Calculated properties

Crystal	Symmetry	System	Functional	Remark	Result
chalcopyrite copper gallium ditelluride	-	-	r2SCAN + spin-orbit coupling	The undoped crystal's own electrons and holes change the coefficient by 10 μV/K or more up to 10¹⁹ per cm³ at 900 K, and the second set's often at heavier doping and lower temperature too. Those values hang on the gap, and on giving electrons and holes the same relaxation time. r2SCAN usually makes a gap too narrow. HSE06 gives these bands a gap of 1.18 eV	number density of carriers of each sign without doping at 600 K 3.7e+16 per cm³; number density of carriers of each sign without doping at 900 K 8.2e+17 per cm³
dimagnesium iron hexahydride	No. 225	-	DFT-r2SCAN	-	vibrational Helmholtz energy A_vib at 50 K 158 meV/atom; vibrational Helmholtz energy A_vib at 100 K 157 meV/atom; vibrational Helmholtz energy A_vib at 200 K 153 meV/atom; vibrational Helmholtz energy A_vib at 298 K 144 meV/atom; vibrational Helmholtz energy A_vib at 600 K 95 meV/atom; vibrational Helmholtz energy A_vib at 1000 K -12 meV/atom
lanthanum calcium borate	No. 5	T/K = 600	DFT-r2SCAN	-	a-axis κ_ph within one 100 nm crystallite 2.8 W/mK; κ_L along b in a single 100 nm grain 2.5 W/mK; intragranular κ_lat along the c axis (grain size 100 nm) 1.8 W/mK
Cu3CrSe4	P-43m	-	DFT-r2SCAN	-	vibrational Helmholtz energy A_vib at 50 K 29 meV/atom; vibrational Helmholtz energy A_vib at 100 K 25 meV/atom; vibrational Helmholtz energy A_vib at 200 K 4 meV/atom; vibrational Helmholtz energy A_vib at 298 K -28 meV/atom; vibrational Helmholtz energy A_vib at 600 K -168 meV/atom; vibrational Helmholtz energy A_vib at 1000 K -414 meV/atom
CaNbF6	No. 12	-	DFT-r2SCAN	-	NN Nb–F separation 1.98 Å; NN Ca–F separation 2.25 Å
Na2Mo3Te3O16	No. 5	-	DFT-r2SCAN	without LO-TO splitting	top zone-centre optical mode 945 cm⁻¹
trizinc divanadate	No. 64	-	DFT-r2SCAN	-	position of the strongest Raman peak 860 cm⁻¹; area percentage of the strongest Raman peak 53; differential Raman cross section per unit volume of the strongest line 980 ×10⁻⁹ per cm per sr; total Raman efficiency S_tot 1900 ×10⁻⁹ per cm per sr; average ion-clamped dielectric constant 4.59
ordered GaSe0.5S0.5	No. 164	T/K = 300	r2SCAN+rVV10	-	frequency at 50% cumulative lattice thermal conductivity for 100 nm grains 75 cm⁻¹; frequency at 90% cumulative lattice thermal conductivity for 100 nm grains 128 cm⁻¹